InGaZnO4 in the amorphous state, O atom (bonded to 1 In and 2 Ga; 2.96 Å from the defect) at an O vacancy holding one H (charge -1; as H on metal; the missing O was bonded to 1 In, 2 Ga and 1 Zn; nearest metals Zn at 1.9 Å, Ga at 1.9 Å, In at 2.5 Å, Ga at 2.9 Å and Ga at 3.1 Å) by HSE06 on r2SCAN geometries (remark: such values missed their lab check; a learned potential made the glass; it may ionize in a larger cell; metals trap two of the electrons, and in HSE06 such forms are almost never as stable as charge +1; includes a lasting rearrangement of the glass) -> quadrupole coupling C_Q of ¹⁷O 5.78 MHz